Q: What does HSEsol give for C49-TiSi2?
A: The lowest optical phonon frequency at Γ (imaginary shown as negative) is 205.7 cm-1.

Q: What does r²SCAN+rVV10 give for Sn3O4 (P21/c) (+2% uniaxial strain along [001], other dimensions held)?
A: The lowest optical phonon frequency at Γ (imaginary shown as negative) is 76.24 cm-1.

Task: estimate the DFT-PBEsol result for monoclinic Ga1 Mg1 Se2 Te2 Tl1 (C2) ([001], [010] shear strain component = +4.5%).
Answer: lowest optical phonon frequency at Γ (imaginary shown as negative) 46.97 cm-1

Task: estimate the DFT-PBEsol result for tetragonal Si1 Ta1 Zr1 (I4/mmm).
Answer: lowest optical phonon frequency at Γ (imaginary shown as negative) 137.5 cm-1

Task: estimate the PET-OMat-S (machine-learned potential) result for Ga2NSb (Pmc21).
Answer: lowest optical phonon frequency at Γ (imaginary shown as negative) 54.36 cm-1

Q: What does DFT-PBEsol give for orthorhombic Cu2 S2 Si1 Te1 (Imm2) (at p = 16 GPa)?
A: The lowest optical phonon frequency at Γ (imaginary shown as negative) is 35.30 cm-1.

Q: What does PET-OMat-S (machine-learned potential) give for hexagonal Al1 Li1 S2 (P6_3/mmc)?
A: The lowest optical phonon frequency at Γ (imaginary shown as negative) is -201.6 cm-1.

Task: estimate the DFT-PBEsol result for tetragonal Co1 Mn2 Zn1 (P4mm) (under biaxial strain of -1.5% in the (100) plane) (remark: doubtful).
Answer: lowest optical phonon frequency at Γ (imaginary shown as negative) 165.1 cm-1